{"compound": "gas-phase electron-impact dissociative ionization PtBr2 + e⁻ → Br⁺ + PtBr + 2e⁻", "method": "CCSD(T)//ωB97X-D3(BJ)", "remark": "not checked against measurements", "0 K thermochemical threshold energy [eV]": 14.76}
{"compound": "atomic Cl adlayer on Al-terminated RuAl(100)", "system": "slab area 1.07 × 10⁻¹⁴ cm² per cell", "method": "rev-vdW-DF2", "remark": "not checked against measurements; a forced packing, past saturation", "average formation energy per adsorbate at a coverage of 14.9 nm⁻², relative to gas-phase Cl2 [eV]": -1.20}
{"compound": "Si(001)-(2×1) with its surface layer replaced by Ge, otherwise H-covered", "system": "reaction SiHCl* → Si* + HCl(g) (elimination from an adsorbed fragment; the group's Cl leaves with one of its own H atoms) bridging neighbouring atoms of two dimers in one row (Ge and Ge), slab model with a 2.36 nm² lateral cell", "method": "HSE06-D3(BJ)//r²SCAN+rVV10 with a CCSD(T) cluster correction", "remark": "not checked against measurements", "ΔE_rxn (separated products) [eV]": 2.01, "reaction energy ΔE before by-product desorption, products adsorbed [eV]": 1.86, "desorption energy of the gaseous product [eV]": 0.15}
{"compound": "solution-phase reaction C2H2O4 + [MoO3(C2O4)]²⁻ → H2O + [MoO2(C2O4)2]²⁻ (solvent: water)", "system": "ligand, in any protonation state: oxalate", "method": "LC-ωPBE-D3(BJ)/SMD//B3LYP-D4 with no outer waters", "remark": "not checked against measurements, and ωB97M-V/SMD's mean absolute error on binding constants is 8.1 log units", "log K at 25 °C": 9.9}
{"compound": "AuAl intermetallic", "space_group": "P21/m", "system": "chlorine interstitial, unit cell angle β = 92°", "method": "r²SCAN + defect scattering theory", "remark": "not checked against measurements; a host atom left its site as it relaxed; may depend on the cell's size", "direction-averaged residual resistivity per atomic percent in the dilute limit [μΩ cm per at.%]": 28.0, "a-axis residual resistivity per atomic percent in the dilute limit [μΩ cm per at.%]": 37.4, "b-axis residual resistivity per atomic percent in the dilute limit [μΩ cm per at.%]": 28.8, "specific residual resistivity along the c axis (dilute limit) [μΩ cm per at.%]": 17.7}
{"compound": "Si(OH)3–CH3 + F⁻(aq) (Si–C cleavage, low-k OSG cluster model)", "system": "associative pathway, 3 additional explicit waters, etchant concentration 1 mol/L", "method": "PBE0-D3(BJ)/SMD//B3LYP-D4", "remark": "this method missed its lab check", "largest free energy barrier at 25 °C measured from the reactants or any preceding minimum [kJ mol⁻¹]": 156.2, "decadic logarithm of the Eyring–Polanyi rate per bond in s⁻¹ at 25 °C with etchant at 1 mol dm⁻³": -14.6}
{"compound": "θ-CuAl2 (-5 -3 4)/(-3 2 1) asymmetric 31° grain boundary doped with interstitial oxygen", "system": "site 29 of 88, sorted from most to least stable with an ML potential, 0.91 solute atoms nm⁻²", "method": "DFT-PBEsol", "remark": "not checked against measurements", "solute segregation energy with respect to its preferred site in bulk CuAl2 (negative = favourable) [eV]": 0.77}
{"compound": "reactant complex of the gas-phase reaction HfCp2Cl2 + B(OH)(OSiH3)2 → Hf(OB(OSiH3)2)Cp2Cl + HCl", "system": "singlet; second reactant: a molecular model of boron's hydroxyl; surface modeled: silica", "method": "PW6B95-D3(BJ)//ωB97X-D3(BJ)", "remark": "not checked against measurements", "enthalpy change from the free reactants at 298 K [kJ mol⁻¹]": -30.6}
{"compound": "gas-phase reaction BMe(OMe)2 → B(OMe)2 + Me", "method": "a collision-limit estimate on PBE0-D3(BJ)", "remark": "not checked against measurements", "log10 k∞ (s⁻¹), upper bound, 200 °C": -29.0, "log10 k∞ (s⁻¹), upper bound, 300 °C": -20.7, "log10 k∞ (s⁻¹), upper bound, 400 °C": -14.9}
{"compound": "threefold-coordinated C atom on a top-layer Si site (three C neighbors, one dangling bond) near the polar 4H-SiC/SiO2 interface in model 4", "system": "0.9 Å into the 4H-SiC from interface 1, the Si face, (0001), of 4H-SiC against SiO2, total charge 0, reaction: C• + H2S → C-SH + H", "method": "LC-ωPBE", "remark": "one path at one site in one model; the released atom ends up bonded, not free; not checked against measurements", "forward activation energy [eV]": 0.97, "reverse barrier [eV]": 2.56, "reaction energy [eV]": -1.59}
{"compound": "(2×1)-reconstructed Si(100) surface with each dimer atom capped by one F", "system": "surface F atom (bonded to Si; level with the surface's top heavy atom; one of 8 alike)", "method": "PBEsol ΔSCF on r²SCAN+rVV10 geometries", "F 1s photoelectron peak position on a vacuum-referenced binding-energy scale calibrated with one experimental line [eV]": 691.57}
{"compound": "am-HfO2 with a surface OH concentration of 6.7 per nm²", "system": "C atom (bonded to 2 O and C) of intact adsorbed tBuCOOH, areal coverage of 0.84 per square nanometer", "method": "PBEsol ΔSCF on r²SCAN+rVV10 geometries", "remark": "its lab check passed, but had no case like this; one small patch, and a learned potential made the glass; at best metastable, as a reacted form is lower; less sure, as electrons probably drifted into a level that the hole pulls down", "C 1s core-electron binding energy (CEBE) from the adsorbate-free substrate's vacuum level on a scale anchored to one measured line [eV]": 293.34}